{"compound": "BCT-ZnO", "system": "+0.8% uniaxial strain along [001]", "method": "GW (G0W0@PBEsol)", "theoretical Eg [eV]": 2.2, "measured": "unstrained ZnO (hexagonal): band gap = 3.2 eV (300 K, direct)"}
{"compound": "ordered Sc₀.₅In₀.₅N", "space_group": "Amm2", "method": "vdW-DF3-opt2", "theoretical Eg [eV]": 0.8}
{"compound": "GaTiSi", "space_group": "Cmcm", "system": "+2.4% biaxial strain in the (001) plane", "method": "PBEsol+DMFT", "theoretical Eg [eV]": 0.0}
{"compound": "In2Al2PAs3", "space_group": "P3m1", "method": "GGA-PBEsol", "theoretical Eg [eV]": 0.5}
{"compound": "Al₃Cu₂Y", "space_group": "P6/mmm", "method": "r2SCAN+SOC", "theoretical Eg [eV]": 0.0}
{"compound": "Ga₃AgSc₂", "space_group": "P3m1", "system": "on the lattice of Sc2CuGa3", "method": "r²SCAN", "theoretical Eg [eV]": 0.0}
{"compound": "Be5Se2Te3", "space_group": "I-4m2", "system": "at 12 GPa", "method": "HSE", "theoretical Eg [eV]": 2.2}
{"compound": "ZnNiRuZr", "space_group": "Pmmm", "method": "HISS", "theoretical Eg [eV]": 0.0}
{"compound": "ordered YCuTe₁.₅S₀.₅", "space_group": "Cm", "method": "HSE", "theoretical Eg [eV]": 1.3}
{"compound": "Co₄TiSc", "space_group": "F4̄3m", "method": "AM05", "theoretical Eg [eV]": 0.0}
{"compound": "BeO", "space_group": "P4₂/mnm", "system": "+1% biaxial strain in the (110) plane", "method": "GW (G0W0@r2SCAN)", "theoretical Eg [eV]": 10.2, "measured": "unstrained BeO (P63mc): band gap = 10.6 eV"}
{"compound": "Al₃MgSr", "space_group": "I4̄m2", "method": "HSE12", "theoretical Eg [eV]": 0.0}